Simulation summary

| compound | case | functional | remark | result |
|---|---|---|---|---|
| F-decorated O vacancy near the interface of amorphous SiO$_{2}$ on amorphous InGaZnO$_{4}$ | within non-crystalline SiO$_{2}$, 0.1 Å from interface no. 2 | HSE06 | one site in one model | net spin magnetic moment in charge state +1 0.00 μ_B; nearest-neighbor distance of the F atom, to Si, charge state +1 1.637 Å; intrinsic atomic orbital charge, F atom, q = +1 -0.54 e |
| near-interface V_O–N defect in the m-HfO$_{2}$(001)/a-SiO$_{2}$ stack | z = 0.5 Å into m-HfO$_{2}$, with z = 0 at interface 2 | HSE06 | one site in one model | net spin magnetic moment in charge state -1 0.00 μ_B; nearest-neighbor distance of the N atom, to Si, charge state -1 1.701 Å; intrinsic atomic orbital charge, N atom, q = -1 -1.04 e |
| an extra Ni atom in silicon-rich hydrogenated amorphous silicon nitride (SiN:H) with 13% H | charge -1, mean over cells' lowest sites | r²SCAN | the glass is a bond-switching model; charge or spin leaves the guest in some cells | M$_{tot}$ 1 μ_B |
| As-vacancy defect close to the Al$_{2}$O$_{3}$-on-GaAs(001) interface (GaAs termination: Ga) | IF 1, upper cation-terminated (001) GaAs face against Al$_{2}$O$_{3}$, depth 4.7 Å in GaAs, NN: 4 Ga | HSE06 | one site in one model; the defect moves or rebonds away from this site | net spin magnetic moment in charge state -2 1 μ_B; closest Ga–Ga distance across the vacancy at charge -2 2.49 Å; peak single-atom spin from Hirshfeld population analysis, on Ga, in the -2 charge state 0.15 μ_B |
| interstitial H near the interface of amorphous La2O3 on amorphous SiO2 | 1.6 Å into the amorphous La2O3 from interface 2, bonded to 1 La + 1 O at charge +1, bonded to 3 La at charge -1 | HSE06 | one site in one model | net spin magnetic moment in charge state -1 0.00 μ_B; nearest-neighbor distance of the H atom, to La, charge state -1 2.329 Å; intrinsic atomic orbital charge, H atom, q = -1 -0.30 e |
| O on C's site with added H near the interface of nitrided SiO2 on the polar faces of 4H-SiC | d = 0.9 Å into 4H-SiC, interface 1, 4H-SiC (0001) (Si face)/nitrided SiO$_{2}$ | HSE06 | one site in one model | net spin magnetic moment in charge state 0 1 μ_B; peak single-atom spin from Hirshfeld population analysis, on Si, in the 0 charge state 0.38 μ_B |
| interstitial O near the interface of HfSiO4 on Si(001) | 0.5 Å into the Si from interface 2, the lower (001) face of Si against HfSiO4, bonded to 3 Si at charge +2, bonded to 2 Si at charge -2 | HSE06 | one site in one model; its depth differs with its charge | net spin magnetic moment in charge state +1 1 μ_B; nearest-neighbor distance of the O atom, to Si, charge state +1 1.636 Å; intrinsic atomic orbital charge, O atom, q = +1 -0.88 e; peak single-atom spin from Hirshfeld population analysis, on Si, in the +1 charge state 0.41 μ_B |
| As_Ga in free-standing monolayer GaSe | - | HSE06 | such sites, shapes and spins missed their lab check | overall spin moment when the charge is +2 0.0 μ_B; shortest As–Se interatomic distance at charge +2 2.39 Å; Bader charge on As (q = +2) 0.39 e; overall spin moment when the charge is +1 1 μ_B; shortest As–Se interatomic distance at charge +1 2.41 Å; Bader charge on As (q = +1) 0.26 e |
| Ga vacancy near the GaN(0001)/Al$_{2}$SiO$_{5}$ interface | interface 1: Ga-polar GaN(0001) against Al$_{2}$SiO$_{5}$, site 3.5 Å into GaN with 4 N neighbours | HSE06 | one site in one model | net spin magnetic moment in charge state -3 0.00 μ_B; closest N–N distance across the vacancy at charge -3 3.49 Å |
| single B atom on free-standing single-layer 1H-WS$_{2}$ with a monovacancy in the upper S plane | arriving from the lower side, at its landing site | HSE06-D3(BJ) on r2SCAN+rVV10 geometries | bonds of the sheet break open | net spin magnetisation 1 μ_B; theoretical occupied–unoccupied gap at the Brillouin-zone centre (80-atom periodic sheet) 1.19 eV |
| Si on Ga's site with added H near the interface of Al2O3 on Al0.25Ga0.75N(0001) | d = 3.4 Å into Al$_{0.25}$Ga$_{0.75}$N, interface 1: Ga-polar Al$_{0.25}$Ga$_{0.75}$N(0001)/Al$_{2}$O$_{3}$ | HSE06 | one site in one model; the passivant doesn't stay bonded at the defect | net spin magnetic moment in charge state +2 0.00 μ_B |